K5Y2Si4O13F [P21/m] by r²SCAN -> theoretical density 3.19 g/cm3
BaTiS3 [Cmc21] by r²SCAN (remark: elastically unstable) -> theoretical density 3.99 g/cm3
Ag5Bi2F12 [C2/m] by r²SCAN -> theoretical density 7.21 g/cm3
La2Rh3GeSi4 [P-4m2] by r²SCAN -> theoretical density 7.13 g/cm3
Cs2BaTa6O3Br15 [P-31c] by r2SCAN+rVV10 -> theoretical density 6.20 g/cm3
La5Ru2Ge [I4/mcm] by r²SCAN -> theoretical density 7.45 g/cm3
Ba8AuGe2 [C2/m] by r²SCAN -> theoretical density 5.10 g/cm3
Ba2Pt4AgBi3 [P-4m2] by r2SCAN+rVV10 -> theoretical density 11.9 g/cm3
La3MgIr8 [R3m] by r²SCAN -> theoretical density 14.8 g/cm3
PtCu2Au2 [Cmmm] by r²SCAN (remark: elastically unstable) -> theoretical density 15.9 g/cm3
NiPd3Au4 [I4/mmm] by r²SCAN -> theoretical density 15.3 g/cm3
BaAu2Te2 [I41/amd] by r2SCAN+rVV10 -> theoretical density 7.58 g/cm3